Calculated properties

compound & symmetry & method & remark & result \\
\hline
Be$_3$Cd$_3$SSe$_5$ & P3m1, trigonal & WC & - & ΔH$_f$ -0.57 eV per atom \\
IrSi$_2$Ti & P4/mmm, tetragonal & MACE-MPA-0 (machine-learned potential) & doubtful: it relaxed to a cell whose proportions differ from the given one's by over 8% & bulk modulus K 235 GPa \\